Simulation summary

1. Zn2STe (R3m): PBE+D3 calculated Eg^dir 0.288 eV
2. 1T-HfS2 (P-3m1): GW (G₀W₀@PBEsol) calculated Eg^dir 2.689 eV
3. GaAl2InN4 (Pmm2): HSE06@PBE calculated Eg^dir 1.842 eV
4. CsCu3O2 (P-3m1): GW (G₀W₀@PBEsol) calculated Eg^dir 2.464 eV
5. SbTiNbO6 (P-1), (001) plane strained biaxially by +0.5%: DFT-LDA calculated Eg^dir 2.210 eV
6. Ba2Bi2O2Se3 (C2/m), +1.5% uniaxial strain along [010], other dimensions held: DFT (PBEsol) calculated Eg^dir 1.289 eV
7. BiGaO3 (R3c), -2.25% biaxial strain in the (0001) plane, other dimensions held: HSE06@PBE calculated Eg^dir 4.576 eV
8. Al2AsPO8 (P222), (100) plane strained biaxially by -1.6%: PBE0@PBE calculated Eg^dir 6.358 eV
9. GeSiO4 (C2221): DFT (PBEsol) calculated Eg^dir 4.340 eV
10. Y2BiNbO7 (Imma): HSE06 hybrid DFT calculated Eg^dir 3.124 eV
11. GaAl2B2As5 (Imm2), -3% uniaxial strain along [100]: HSE06 hybrid DFT calculated Eg^dir 1.035 eV
12. Ga4P3As (Amm2), at 1.5 GPa: r2SCAN meta-GGA calculated Eg^dir 1.734 eV
13. Pb7GeO8 (Cm), (001) plane strained biaxially by -1%: DFT (PBE) calculated Eg^dir 1.087 eV
14. BaSrHf2O6 (P4/mmm), ε_biax = +2% in the (001) plane, all other strains zero: HSE06@PBE calculated Eg^dir 5.561 eV
15. Cs2GeF6 (Fm-3m): DFT (PBEsol) calculated Eg^dir 6.331 eV
16. In2GaAlO6 (P-6m2): HSE06@PBE calculated Eg^dir 3.787 eV
17. OsRuAs4 (P2/m), [001] axis strained uniaxially by -1.5%: HSE06 hybrid DFT (remark: doubtful: the step to a band edge, which was taken from another method's bands, may not hold here) calculated Eg^dir 1.535 eV
18. BaCu2S2 (I4/mmm), +2% uniaxial strain along [100]: GW (G₀W₀@PBE) calculated Eg^dir 0.820 eV; vs experiment: unstrained BaCu2S2 (α, Pnma): band gap = 2.3 eV
19. SrAl2HfO6 (R32), at 4.5 GPa: HSE06@PBE calculated Eg^dir 5.720 eV
20. Mg3Zn2O5 (C2/m), (001) plane strained biaxially by +0.8%: DFT (PBE) calculated Eg^dir 2.682 eV
21. NaLaZr2O6 (P4/mmm), at 6 GPa: BLYP calculated Eg^dir 3.396 eV
22. tetragonal KNbO3, (001) plane strained biaxially by +1.5%: HSE06@PBE calculated Eg^dir 4.109 eV
23. BaSc2SnO6 (R32): DFT (PBE) calculated Eg^dir 1.328 eV
24. ScAlP2 (P3m1), at 4 GPa: DFT-LDA calculated Eg^dir 1.617 eV